Calculated properties

amorphous ternary oxide containing indium and gallium in a mole ratio of 1 to 2, O atom (bonded to 2 In and 1 Ga at 1.89 to 2.02 Å), pristine, quenched model 5 | HSE06 on r²SCAN geometries (remark: such values missed their lab check; a learned potential made the glass) | ¹⁷O C_Q 6.33 MHz